Simulation summary

Task: estimate the DFT (LDA) result for Pt8Al [I4/mmm] (remark: doubtful: it includes the strain energy of another functional's geometry).
Answer: ΔHf -0.32 eV atom⁻¹

Task: estimate the DFT (r2SCAN) result for the (10-11) surface plane of 4H hexagonal metallic silver (6.6 Å film).
Answer: ⟨dNN⟩ 2.845 Å, vertical distance between the film's topmost and bottommost nuclei 5.033 Å and closest atom–atom distance 2.836 Å

Task: estimate the PET-OMat-S (machine-learned potential) result for a Mo-for-W substitution (Mo_{W}) (site 2 of 2) in Ta2W3C5 [Cm] (1 in 9).
Answer: substitution energy E_sub -0.04 eV

Task: estimate the r²SCAN+SOC result for a neutral Ge-on-Pd antisite in SrPdRhGe2 [P4/nmm] (30-atom cell, from the pure elements) (remark: doubtful: it includes the strain energy of another functional's geometry).
Answer: defect formation enthalpy ΔHf 0.82 eV

Task: estimate the DFT (r2SCAN) result for Mn5CoNi4 [P4/m].
Answer: lattice parameter a 6.505 Å, cell parameter along the c axis 2.915 Å, mass density 7.653 g/cm3, ⟨dNN⟩ 2.508 Å and average distance from Co to its 8 nearest neighbors 2.498 Å

Q: What does BLYP give for Hg3TeSe2 [Cmc21]?
A: The ΔHf is -0.29 eV atom⁻¹.

Task: estimate the DFT (r2SCAN) result for a neutral Zr monovacancy (V_{Zr}) (site 2 of 2) in Hf4Zr3C7 [R-3m] (42-atom cell).
Answer: mean outward relaxation of the nearest neighbours around the defect 0.129 Å and max. displacement of host atoms 0.130 Å

Task: estimate the DFT-PBEsol result for Y3Co7Ni2 [C2/m] (remark: doubtful: it relaxed to a cell whose proportions differ from the given one's by over 8%).
Answer: D(E) averaged from about 0.4 eV below to about 0.4 eV above EF 1.229 states/eV per atom, spin polarisation in the vicinity of the Fermi level -47.47 % and largest single-site spin moment (m_max) 1.223 μ_B

Q: What does hybrid DFT (HSE06) give for Cd substituting for Al (site 2 of 2) in La9Al3N2 [P-3m1] (1 in 6) (remark: doubtful: it includes the strain energy of another functional's geometry)?
A: The substitution energy E_sub is 0.20 eV.

Task: estimate the DFT (r2SCAN) result for the (100) surface plane of ZrTiCu [I4mm] (9.2 Å film).
Answer: computed electronic band gap 0.00 eV

Q: What does hybrid DFT (HSE06) give for BeHg3Te3S [R3m]?
A: The computed electronic band gap is 1.03 eV.

Task: estimate the DFT-PBEsol result for a neutral In monovacancy (V_{In}) (site 2 of 2) in ordered MgIn0.8Ga0.2 [P4/mmm] (40-atom cell) (remark: doubtful).
Answer: D(E) averaged from about 0.4 eV below to about 0.4 eV above EF 0.390 states/eV per atom

Q: What does DFT (r2SCAN) give for the (010) surface plane of Cs2BeO2 [C2/m] (11.7 Å film)?
A: The surface energy is 0.19 J m-2.

Task: estimate the HSE06+D3 result for an ultrathin sheet of TaO2I [Cmcm] (2 layers).
Answer: cleaving energy 0.18 J m-2

Task: estimate the HSEsol result for a (10-10) surface slab of TaPd3 (about 14 Å thick ({10-10} on the underlying hexagonal axes), with Pt for the outermost Pd).
Answer: D(E) averaged from about 0.2 eV below to about 0.2 eV above EF 0.430 states/eV per atom

Q: What does r²SCAN+rVV10 give for a W-for-Hf substitution (W_{Hf}) in hafnium tritelluride [P21/m] (1 in 8)?
A: The lattice parameter a is 5.874 Å, the b-axis lattice constant is 3.879 Å, the cell parameter along the c axis is 10.17 Å, the average bond length at the dopant site (8 nearest neighbors) is 2.894 Å and the relative change in volume per atom is -1.103 %.

Task: estimate the hybrid DFT (HSE06) result for TaRuRhNi [Pmmm].
Answer: D(E) averaged from about 0.4 eV below to about 0.4 eV above EF 0.487 states/eV per atom

Task: estimate the hybrid DFT (HSE06) result for a Rb-for-Cs substitution (Rb_{Cs}) in Cs2HfBrI5 [I4mm] (1 in 8).
Answer: computed largest eigenvalue gap in the neighborhood of the Fermi level 3.094 eV and computed occupied-unoccupied gap 3.094 eV

Q: What does vdW-DF2 give for Na substituting for Ba in Ba3NiO4 [R-3c] (1 in 12)?
A: The computed largest eigenvalue gap in the neighborhood of the Fermi level is 0.633 eV and the computed occupied-unoccupied gap is 0.000 eV.

Q: What does r²SCAN+rVV10 give for a Br-for-Te substitution (Br_{Te}) (site 8 of 8) in TiHf2NbTe8 [P1] (1 in 16)?
A: The D(E) averaged from about 0.4 eV below to about 0.4 eV above EF is 0.469 states/eV per atom.

Q: What does DFT (r2SCAN) give for FeCo2Ni4 [R3m]?
A: The D(E) averaged from about 0.4 eV below to about 0.4 eV above EF is 0.940 states/eV per atom, the spin polarisation in the vicinity of the Fermi level is -71.04 % and the largest single-site spin moment (m_max) is 2.880 μ_B.

Q: What does hybrid DFT (HSE06) give for Ni5Si [P-62m]?
A: The D(E) averaged from about 0.2 eV below to about 0.2 eV above EF is 0.578 states/eV per atom.

Task: estimate the hybrid DFT (HSE06) result for a neutral Pd monovacancy (V_{Pd}) (11-fold site) in SrPd6Sb4 [P-6m2] (33-atom cell).
Answer: D(E) averaged from about 0.4 eV below to about 0.4 eV above EF 0.361 states/eV per atom

Q: What does DFT-PBEsol give for the (100) surface of Ti2Si [I4/mcm] (12.2 Å film)?
A: The D(E) averaged from about 0.2 eV below to about 0.2 eV above EF is 0.803 states/eV per atom.